HSE run on V2SiO5 in I4_1/amd, element: Cu finished: average binding energy of interstitial Cu = -2.39 eV, ΔV/V0 on Cu insertion = 9.7 %, calculated band gap after filling with copper = 0.27 eV